DFT results

Ca₄TiN₄ (P1̄, #2) was studied in r²SCAN+rVV10, where its magnetic moment per atom equals 0.00 μB/atom.

The (011̄) face of Ba₄Ge₂Te₅Se₃ (P1, #1) was studied in r²SCAN+rVV10, where its surface energy σ equals 0.31 J m⁻².

Within HSE06, Cu₂CdGeTe₂Se₂ (C2, #5) is found to have a calculated minimum direct band gap of 0.79 eV and a calculated electronic band gap Eg with SOC included of 0.66 eV.

Within r²SCAN+rVV10, BaZn₂O₃ (Immm, #71) is found to have a magnetic moment per atom of 0.00 μB/atom.

osarsite (OsAsS) (P21/c) was studied in r²SCAN+rVV10, where its modulus of rigidity equals 131 GPa and its elastic modulus equals 319 GPa.

Within DD-RSH-CAM with spin-orbit coupling, Mg2CdZnSe4 (I-42m) is found to have a calculated Eg^dir − Eg (DD-RSH-CAM) of 0.00 eV.

The (100) face of MgCd₂S₃ (Cmc2₁, #36) was studied in r²SCAN+rVV10, where its electron affinity χ from a semilocal functional equals 4.32 eV and its depth of the valence band maximum below the vacuum level in semilocal DFT equals 6.71 eV.

Ag2HgSiS4 (I-42m) was studied in r2SCAN, where its formation enthalpy equals -0.42 eV atom⁻¹.

AgAuTe (C2/m, #12) was studied in r2SCAN, where its volume equals 25.7 Å³ per atom.

Bi₁₂Sc₁₁AlO₄₈ (C2, #5) was studied in r²SCANh, where its volume equals 12.3 Å³ per atom.

CsCl-type RuSi (Pm3̄m, #221) was studied in r2SCAN, where its magnetic moment per atom equals 0.00 μB/atom.

A neutral Se monovacancy (VSe) in InAsSe (Pm, #6) (Se-rich regime) was studied in r²SCAN+rVV10, where its E_f equals 1.95 eV.